Computed values

With HSE06 hybrid DFT, we obtain for S1 Sb2 Te2 (010) (C2/m) (film thickness 8.3 Å) (remark: doubtful: the cells may differ in a second way, such as a distortion that only some of them made, so their differences needn't come from the stated change) a calculated VBM–CBM gap of 1.57 eV.